BaHg (No. 221) by DFT-r2SCAN → ω_log (r2SCAN) 6.0 meV, defect-free London length λL with the r2SCAN functional 48 nm, r2SCAN superconducting coherence length in the clean limit 1775 nm, λ⟨ω²⟩ (r2SCAN) 23 meV²
Sr2FeSbO6(11-2) surface (No. 14) by r²SCAN+U → E_surf 1.38 J/m²
BaZnBi2 (I4/mmm) by r²SCAN+rVV10, for the best-conducting or the mean polarisation (remark: above a zero of ε1 at 1.55 eV that is too damped to count) → lowest plasmon energy (best-conducting or mean polarization) 11.21 eV
Li2SrAg2 (P4/mmm), (111) surface by DFT-PBEsol → E_surf 0.58 J/m²